Calculated properties

PET-OMat-S (machine-learned potential) run on HfZr3S2Se4Te2 in Cm (remark: doubtful: it includes the strain energy of another functional's geometry) finished: enthalpy of mixing ΔH_mix from the Pm end members Zr2SSe2Te and Hf2SSe2Te = 1.141 meV atom⁻¹